intermetallic MgAg₆Cd (Fm3̄m, #225), (1 1 0) surface plane by r2SCAN meta-GGA → surface energy 1.03 J/m²
Nb₆V₃O₁₁ (niobium vanadium oxide) (C2/m, #12) by r2SCAN+U → density 6.27 g/cm³, energy above competing phases 20 meV/atom
RaMnO3 (P63/mmc), temperature: 300 by r2SCAN meta-GGA (remark: without scattering by spins) → lattice thermal conductivity in its best direction at 300 K by the Boltzmann equation in r2SCAN 46.92 W/(m K), mean lattice thermal conductivity with one isotope of each element at 300 K by the Boltzmann equation in r2SCAN 17.79 W/(m K), lattice thermal conductivity along a at 300 K by the Boltzmann equation in r2SCAN 3.15 W/(m K), lattice thermal conductivity along b at 300 K by the Boltzmann equation in r2SCAN 3.15 W/(m K), lattice thermal conductivity along c at 300 K by the Boltzmann equation in r2SCAN 46.92 W/(m K)
CuAu-ordered Ga₂AsP (P4̄m2, #115) by G0W0 with spin-orbit coupling → calculated band gap 1.97 eV; vs expt.: GaP0.5As0.5 (alloy, F-43m): band gap = 2.05 eV
Sc₃CdC (scandium cadmium carbide) (Pm3̄m, #221) by r2SCAN meta-GGA → density 4.55 g/cm³, energy above competing phases -73 meV/atom, states at Fermi level 0.63 per eV per atom
intermetallic WFe₂Zn (Fm3̄m, #225), non-spin-polarized by r2SCAN meta-GGA → formation energy 0.24 eV per atom
LiTaCoIn (F-43m) by r2SCAN+rVV10 → magnetic moment 0.00 μB per atom
MgNi6As4 (P-6m2) by r2SCAN meta-GGA → magnetic moment 0.00 μB per atom
Cu₃SrGe₄O₁₂ (Im3̄, #204) by r2SCAN+U → largest atomic moment 0.71 μB, magnetisation 0.18 T, lead of parallel spins over the best other order 1 meV per magnetic atom
LiZnAlS₃ (lithium zinc aluminum sulfide) (Cc, #9) by r2SCAN meta-GGA → shear modulus 27 GPa, Young's modulus 70 GPa
TiP-type HfP, spin-orbit: if heavy by the bands' velocities (r2SCAN, with PBEsol's spin-orbit correction) → plasma energy in r2SCAN, with any correction for spin-orbit coupling 3.04 eV
CaPrMgFeO6 (P21) by r2SCAN meta-GGA → volume 11.1 Å³ per atom
AgBi₄Te₂ (silver bismuth telluride) (P3̄m1, #164) by HSE06, intrinsic part, bands filled at 300 K → spin Hall conductivity in HSE06 522 ħ/e S/cm, spin Hall conductivity in HSE06 with the spin along its own flow 227 ħ/e S/cm
LiNiPtSb (lithium nickel platinum antimonide) (P4/nmm, #129) by DFT (PBEsol) → density 11.16 g/cm³, states at Fermi level 0.55 per eV per atom
Ta₃Zn₃N (tantalum zinc nitride) (Fd3̄m, #227) by r2SCAN meta-GGA → density 12.93 g/cm³, energy above competing phases 0 meV/atom, cohesive energy 5.24 eV/atom, states at Fermi level 0.52 per eV per atom
YRuSi₃ (yttrium ruthenium silicide) (I4mm, #107) by DFT (PBEsol) → logarithmic mean energy of the phonons that couple 20.9 meV, London penetration depth without defects 56 nm, coherence length without defects 248 nm, spread of the superconducting gap over the Fermi surface 53 %, product of λ and the phonons' mean square energy 352 meV²
Nb₃Sb₂Te₅ (I4̄3m, #217), temperature: 600, bands: hse06, carriers: holes, doping: 19 by strained cells' levels (r2SCAN, without spin-orbit coupling) → holes' deformation potential 2.7 eV
intermetallic Co₂Al₉ (P2₁/c, #14), (0 0 1) surface plane, non-spin-polarized by r2SCAN meta-GGA → surface energy 1.61 J/m²
CrB2 (R-3m), (01-15) surface by r2SCAN meta-GGA → work function 4.84 eV; vs expt.: CrB2 (P6/mmm): work function = 3.36 eV (thermionic constant term, thermionic emission)
sillenite AlBi₁₂O₂₀, (3 0 1) surface plane by r2SCAN meta-GGA (remark: perhaps lowered by a distortion) → surface energy 0.43 J/m²
NaLi3Ag2Sb2 (P-4m2), (112) surface by r2SCAN+rVV10 → surface energy 0.63 J/m²
MoBO₃ (R3̄c, #167), start: r²SCAN by DFT (r2SCAN) → band gap of the r2SCAN run from which G0W0 starts 1.86 eV
Sr₄Sn₃O₁₀ (strontium tin oxide) (I4/mmm, #139) by r2SCAN meta-GGA → bulk modulus 147 GPa
YAl2(BO3)2(OH)3 (P3) by HSE06 with spin-orbit coupling → excess of the least direct gap over the band gap by HSE06 with spin-orbit coupling 0.15 eV, narrowing of HSE06's band gap by spin-orbit coupling 0.00 eV
Ge₃Si (P4̄m2, #115) by r2SCANh → calculated band gap 0.99 eV
Be₂CuBSe₄ (I4̄2m, #121) by r2SCAN+rVV10 → magnetic moment 0.00 μB per atom
MnTi₂O₅ (manganese titanium oxide) (Cmcm, #63) by Meep, on r2SCAN+U with the gap of HSE06 → wire-grid extinction ratio at 193 nm 47.1 dB, wire-grid transmittance at 193 nm 28 %
Cd₂ScLaLi₂Sb₄ (P3̄m1, #164), temperature: 300, bands: hse06 by derived from Boltzmann transport at a constant relaxation time (r2SCAN's bands fitted to HSE06's, with spin-orbit coupling), and from Boltzmann transport with scattering in proportion to the density of states (r2SCAN's bands fitted to HSE06's, with spin-orbit coupling) → Seebeck coefficient without doping at 300 K on which both models agree 9 μV/K
chalcopyrite AlCuTe₂, (1 1 0) surface plane by r2SCAN meta-GGA → surface energy 0.39 J/m²
Zn₄SiO₆ (P3, #143) by HSE06 hybrid DFT → calculated least direct gap 3.92 eV, density 4.56 g/cm³, energy above competing phases 39 meV/atom
intermetallic V₄Mn₃Al (R3m, #160) by r2SCAN meta-GGA → shear modulus 83 GPa, Young's modulus 197 GPa
Ta4CoSi (P4/mcc) by r2SCAN meta-GGA → density 14.22 g/cm³, energy above competing phases 25 meV/atom, cohesive energy 7.28 eV/atom, states at Fermi level 0.71 per eV per atom